formula	symmetry	case	functional	remark	result
WTaNbAl₉	Fmm2	-	PBEsol	-	E_f -0.29 eV atom⁻¹
stannite-type Cu₂HgGeS₄	-	-	PBEsol	without LO-TO splitting	maximum zone-center phonon frequency (no LO-TO splitting) 367 cm^-1
Ca2SiO4	C2/c	-	PBEsol	-	ΔE (vs. Pnma phase) 50.81 meV/atom
PdCu₄Sb	F4̄3m	[001], [110] shear strain component = +2.25%	LDA	-	mean density of states in a window of roughly ±0.2 eV centred on EF 0.377 states/eV per atom; energy difference ΔE with respect to the unstrained lattice 1.129 meV/atom; stress in shear 1.261 GPa
ordered GeS₀.₄Se₀.₄Te₀.₂	R3m	-	r2SCAN	-	mean atomic volume 23.5 Å³ per atom
Cd4HgSe2Te3	R3m	-	r2SCAN	-	mean atomic volume 32.7 Å³ per atom
ordered HfGa₀.₅Al₁.₅	R3̄m	-	r2SCAN	-	mean atomic volume 16.9 Å³ per atom
NaBaIrH₆	F4̄3m	-	PBEsol+D3(BJ)-ATM	-	theoretical E_gap 3.14 eV
Hf₄AsGaN₂	P6̄m2	-	r²SCAN+SOC	-	E_f -1.29 eV atom⁻¹
Ga₂AlBN₄	P3m1	-	LDA	-	E_f -0.97 eV atom⁻¹
NbAuAl	P6̄m2	-	r2SCAN	-	phonon contribution to the basal-plane electrical resistivity at 300 K 63.60 micro-ohm cm; ρc (phonon-limited, 300 K) 90.81 micro-ohm cm; total EPC strength λ 0.564; average distance an electron travels between collisions at 300 K 2.716 nm
AuCoS₂	P6₃/mmc	-	r2SCAN	-	harmonic average of the effective mass of holes over crystal directions 0.869 m_e